Calculated properties

At the HSE06+D3(BJ) level, Cl on S's site near the interface of amorphous HfO2 on monolayer MoS2 (located in the single layer of MoS₂, 1.3 Å off interface #1) (remark: one site in one model; includes a wider rearrangement of the stack; a broken-symmetry spin state; its depth differs with its charge; this method missed its lab check) shows a trap level Et(+1/-2) measured from EV of the MoS₂ monolayer of 1.75 eV and a trap level Et(0/-2) measured from EV of the MoS₂ monolayer of 1.80 eV.